Simulation summary

elementary step CH3C(CH2)CH3* → CH3C(CH2)CH2* + H* on the Al/Cu-terminated η2-CuAl(001) surface, with cell axes ordered b < c < a / harmonic transition-state theory on r2SCAN+rVV10//rev-vdW-DF2 (remark: the same calculation in rev-vdW-DF2 missed its lab check on barriers) / log10(kf/s⁻¹) at 200 °C: 1.7 / log10(kf/s⁻¹) at 300 °C: 3.9 / log10(kf/s⁻¹) at 400 °C: 5.4 / log10(k_rev/s⁻¹) at 300 °C, per site at unit coverages: 1.5 / log10 of the reactive sticking probability at 300 °C: -4.4